{"formula": "Al1 Au1 Zr1", "sg": "No. 186", "xc": "r²SCAN", "bulk modulus K [GPa]": 126}
{"formula": "Cu1 Rh5 Ti4", "sg": "No. 123", "xc": "r²SCAN", "interband ε2 at 3 eV": 24, "interband ε2 at 5 eV": 12}
{"formula": "Fr2 I6 Li1 Mo1", "sg": "No. 225", "xc": "r²SCAN + SOC", "MAE per unit volume [MJ/m³]": -0.036, "magnetocrystalline anisotropy (MCA) [meV per magnetic atom]": -0.089}
{"formula": "Ag2 Ba1 Se6 Te2", "sg": "No. 2", "xc": "r²SCAN", "r2SCAN band gap without spin-orbit coupling [eV]": 0.70}
{"formula": "Ga1 K1 O6 Se2", "sg": "No. 62", "xc": "r²SCAN", "energy separation ΔE to the next valence band [eV]": 0.00}
{"formula": "ScFe3Rh4", "sg": "P4/mmm", "xc": "r²SCAN", "optical absorption per unit volume of a small spherical particle in water between 400 and 700 nm [μm²/μm³]": 9.9, "optical absorption per unit volume of a small spherical particle in water between 700 and 1350 nm [μm²/μm³]": 3.4}
{"formula": "Se5 Tl2", "sg": "No. 12", "xc": "r²SCAN+rVV10", "E_above_hull [meV atom⁻¹]": 19, "crystal binding energy relative to isolated atoms [eV/atom]": 2.80, "volumetric mass density [g/cc]": 6.91, "formation energy per atom including spin-orbit coupling [eV/atom]": -0.151}
{"formula": "H2 Li2 Pd1", "sg": "No. 139", "xc": "r²SCAN", "Vzz(Li) [×10²¹ V/m²]": 0.02, "Vzz(Pd) [×10²¹ V/m²]": -12.6, "(Vxx − Vyy)/Vzz at the Pd site": 0.00, "magnitude of the Pd quadrupole coupling constant [MHz]": 202, "position of the highest-frequency peak in the palladium NQR spectrum [MHz]": 60.5, "Vzz(H) [×10²¹ V/m²]": 0.98}